First-principles data

compound; symmetry; case; functional; remark; result
(110) twin boundary in monoclinic HfO2 with Si substituted on a Hf site; -; in charge state 0, with 1.15 nm² of boundary area per solute atom; PBEsol; "not checked against measurements; the cut leaves faces that lie above the crystal's plain ones"; Rice-Wang embrittlement energy per solute atom, signed negative for embrittlers and positive for cohesion enhancers, solute not redistributed after cleavage -0.71 eV
perovskite SrHfO3 with 2 In for Hf and 1 O vacancy in 8 formula units; -; lowest arrangement found, stress-free, space group Pm; r2SCAN+rVV10; not checked against measurements; "mean Sr–X distance (X = bonded atom) 2.670 Å; smallest nearest-neighbor distance around Sr 2.420 Å; ECN of Sr 7.6; largest strontium shift from the ideal position 0.22 Å; mean Hf–X distance (X = bonded atom) 2.079 Å; smallest nearest-neighbor distance around Hf 2.065 Å"
nitrogen diffusion along the Σ9 (114)[1-10] symmetric tilt grain boundary in bcc Mo; -; -; PBEsol; the same calculation in r2SCAN missed its lab check; energy change on segregation from the lowest-energy site in bulk Mo (negative if energetically favourable) -2.26 eV
Zn-doped GaP (F-43m, 7.7×10²⁰ cm⁻³, 3.12% of Ga sites substituted); -; periodic neutral impurities, r2SCAN lattice of the undoped host, spin-orbit coupling neglected; LAK on r2SCAN geometries; not checked against measurements; "conduction band energy at the L point with respect to the CBM in the pristine host 0.230 eV; conduction valley shift (EL − Ec)_doped − (EL − Ec)_undoped -0.007 eV; undoped-host Γ-valley offset EΓ − Ec 0.665 eV; shift of the Γ-point conduction band valley relative to EC after doping 0.009 eV"
otherwise hydrogen-covered, 2×1-reconstructed (001) surface of silicon; -; reaction Br* + H* → HBr(g) (recombinative desorption) at facing atoms of two dimer rows (Si-Br and Si-H), slab area 2.36 nm² per cell; HSE06-D3(BJ)//r2SCAN+rVV10; "r2SCAN+rVV10 missed its lab check on barriers; no saddle was found"; Ea 3.30 eV
ClF3 on pristine cubic (bixbyite) Y2O3(111); -; coverage 0.52 per nm², reacted: split into F2Cl (on Y) and F (on Y), 1 Cl-F bond opened; RPBE-D3//r2SCAN+rVV10; "not checked against measurements; the gap nearly closes, so it's sensitive to the cell and method"; reactive adsorption energy relative to the gas-phase molecule (negative = exothermic) -4.30 eV
[La(C3H2O4)(OH)(H2O)6] (solvent: water); -; "distorted dodecahedral, singlet, ligand bound by 1 carboxyl O; ligand, in any protonation state: malonate"; B3LYP-D4/C-PCM with no outer waters; -; harmonic wavenumber of the highest-frequency mode 3841 cm⁻¹
C-substituted GaAlAs2 (P-4m2, 3.12% of Al atoms replaced, dopant density 3.4×10²⁰ cm⁻³); -; chemically ordered alloy, periodic neutral impurities, r2SCAN lattice of the undoped host, spin-orbit coupling neglected; r2SCAN; not checked against measurements; "zone-folding-corrected conduction-band group velocity relative to the undoped band's, at the Fermi level that one electron per dopant would give 0.91; spectral weight of the unfolded conduction band at the level corresponding to one electron per dopant 81 %; C-projected weight of the conduction band at the EF expected for one electron per dopant 3.7 %; replaced-atom character of the undoped conduction band at the energy corresponding to a filling of one electron per dopant 0.3 %"
zinc-blende ZnSe; No. 216; Ag_{Zn}, lowest-energy structure taken separately for each charge; r2SCAN; not checked against measurements; "relaxation volume in charge state -1 with the Fermi level at the valence band maximum 6.9 Å3; Ω_rel for q = -1 with EF at the conduction-band minimum -3.6 Å3; rate of change of the formation energy with equibiaxial tensile strain in (001), charge -1, Fermi level at the top of the valence band -23 meV/%; strain derivative of the defect formation energy under uniaxial tension along [110], charge state -1, Fermi level at the VBM -12 meV/%"
Pb2ZrTiO6; No. 160; Mn_{Ti}; DD-RSH-CAM; this charge state isn't settled; "shortest Mn–O bond length, q = +3 1.86 Å; distance of the Mn atom from the lattice site, charge +3 0.21 Å; shortest Mn–O bond length, q = 0 1.88 Å; distance of the Mn atom from the lattice site, charge 0 0.11 Å; shortest Mn–O bond length, q = -1 1.92 Å; distance of the Mn atom from the lattice site, charge -1 0.08 Å"
bare w-ZnO(10-10); -; ordered monolayer of the phosphonic acid C11H26NO3P (R-PO(OH)2 → RPO3H* + H*, R = 11-aminoundecyl, H* on a surface anion), 3.98 molecules/nm², 2 per cell; rev-vdW-DF2; a proton has passed between the heads, so the equation gives their average form; "gauche defect count of the molecular tails 0 per cell; mean number of surface anchoring bonds 1.5 per molecule; average length of the bonds between the molecule's oxygen and surface zinc 1.94 Å"
tetragonal rutile SnO2; -; Rh_{Sn}, charge 0, spin 1/2, about D2h symmetry, nucleus: Sn with 6 O at 2.06 to 2.07 Å, 5.87 Å from the atom with the most spin, mean of 4 alike; PBEsol on HSE06 geometries; the isotropic part lacks core polarization; "¹¹⁹Sn isotropic hyperfine parameter 4.99 MHz; anisotropic ¹¹⁹Sn hyperfine coupling constant b (A∥ = a + 2b) -0.05 MHz"
VN; No. 187; Ni_{N}; RPBE on r2SCAN geometries; not checked against measurements; solution energy of Ni relative to bulk Ni and N2 6.81 eV
amorphous oxide of Ga and Zn in the atomic ratio 1:1; -; "O atom (of a hydroxyl; neighbours Ga at 1.95 Å (which has 5 O), Zn at 2.07 Å (5 O); H at 0.976 Å; 0.98 Å from the defect) at an O vacancy holding two H (charge +2; as one H on metal and a hydroxyl; the missing O was bonded to 2 Ga and 1 Zn; nearest metals Ga at 1.5 Å, Zn at 2.4 Å, Ga at 2.5 Å, Zn at 3.1 Å and Zn at 3.3 Å)"; LAK on r2SCAN geometries; "such values missed their lab check; a learned potential made the glass; the sign means little, as η is near 1"; "nuclear quadrupole coupling constant C_Q of ¹⁷O -6.23 MHz; electric-field-gradient (EFG) asymmetry η 0.93"
gas-phase dissociative ionization e⁻ + WO(NMe2) → WO + NMe2⁺ (rearranged) + 2 e⁻; -; -; ωB97M-V//ωB97X-D3(BJ); "not checked against measurements; a ground state's spin is unsure"; reaction threshold energy from thermochemistry at 0 K 9.18 eV
RhH(PF3)3 + N2O → RhH(O)(PF3)3 + N2 (O transfer, gas phase); -; -; PBE0-D3(BJ)//ωB97X-D3(BJ); "the same calculation in ωB97M-V missed its lab check on activation energies; a far lower saddle may exist"; relative enthalpy of the triplet transition state for step 1 of 2 at 298 K (separated reactants = 0) 192.0 kJ mol⁻¹
InGaZnO4 (amorphous, surface OH: 6.9 nm⁻²); -; loss peak (mostly the N-H stretch of hydrogen-bonded NH bonded to C and Si) in the infrared difference spectrum (after less before, reacting groups only, field normal to the surface, 20 cm-1 line width) of the step O-SiH2(NHtBu)* + H2O → O-SiH2(OH)* + tBuNH2 (earlier: SiH2(NHtBu)2 binds at O-H and loses NHtBu as tBuNH2), supercell cross-section 1.2 nm²; r2SCAN+rVV10; "not checked against measurements; one small patch, and a learned potential made the glass; the product may have lower forms"; IR int. loss (normalized per cell, height-matched single line) 82 km/mol
clean β-Si3N4(10-10) slab; -; reacted ZnEt2 (split into C2H5Zn (on N) and C2H5 (on Si)), θ = 0.76 nm⁻²; r2SCAN on r2SCAN+rVV10 geometries; other products may be lower; change in the vacuum energy level from the adsorbate-free to the adsorbate-covered surface -0.47 eV
monoclinic ZrO2; P21/c; C on O's site, on the O site with 3 Zr neighbours at a mean 2.09 Å, net spin 1 μB at charge +1 and 0 μB at charge 0, in a metastable form at charge 0; HSE06; "one charge is never the lowest (negative U); such energies were too low in their lab check"; "photon energy of vertical emission on electron capture at charge +1, if radiative 0.79 eV; vertical absorption energy for exciting an electron from the defect at charge 0 to the conduction band 2.87 eV"
reaction Ni(CH2CHCH2)(Cp)* → Ni(cyclo[CCHCHCHCH])(CH2CHCH2)* + H* on Ni-terminated δ-Ni2Si(100) (axes b < a < c) precovered with 5.7 CH3 per nm²; -; cell cross-section 1.05 nm^2; RPBE//rev-vdW-DF2; "the layer rearranges into a higher form than its reference, and a lower one may exist; the barrier may be too low, as DFT didn't follow the whole path; the reactant is unbound in this method, so this means little"; activation energy from the adsorbed reactant 0.85 eV
amorphous In-Zn oxide (In:Zn = 1:5); -; "O atom (of a hydroxyl; neighbours Zn at 2.01 Å (which has 4 O), Zn at 2.09 Å (4 O), In at 2.24 Å (5 O); H at 0.988 Å; 0.99 Å from the defect) at two interstitial H from a split H2 (charge 0; as one H on metal and a hydroxyl; the metals nearest to either H are Zn at 1.6 Å, Zn at 2.4 Å, Zn at 2.5 Å, In at 2.6 Å and In at 2.7 Å)"; LAK on r2SCAN geometries; "such values missed their lab check; a learned potential made the glass; includes a lasting rearrangement of the glass"; "nuclear quadrupole coupling constant C_Q of ¹⁷O -4.60 MHz; electric-field-gradient (EFG) asymmetry η 0.58"
amorphous oxide of In and Ga in the atomic ratio 1:2; -; "O atom (neighbours Ga at 1.83 Å (which has 4 O), Ga at 1.85 Å (4 O), In at 2.53 Å (6 O); 2.79 Å from the defect) at an O vacancy (charge +2; the missing O was bonded to 1 In and 3 Ga; nearest metals Ga at 1.8 Å, Ga at 2.3 Å, In at 2.8 Å, Ga at 3.2 Å and Ga at 3.5 Å), 1 eV line broadening, absolute energy scale set by the measured peak of ZnO"; r2SCAN with a full core hole; "not checked against measurements; a learned potential made the glass"; "cross section at the 1st of 2 maxima in the O K-edge NEXAFS spectrum 1.03 Mb; O K-edge absorption cross section at the 2nd of 2 peaks 0.95 Mb"
gaseous PtOCl2(CO)2; -; -; ωB97X-D3(BJ); a species has a lower, rearranged form; μ 5.85 D
amorphous InGaZnO_x (In/Ga/Zn molar ratio 1/1/4); -; Zn atom (bonded to 4 O at 1.94 to 2.08 Å), defect-free, melt-quenched sample 5; r2SCAN with semicore states; "such values missed their lab check; a learned potential made the glass"; electric quadrupole interaction constant C_Q(⁶⁷Zn) 38.0 MHz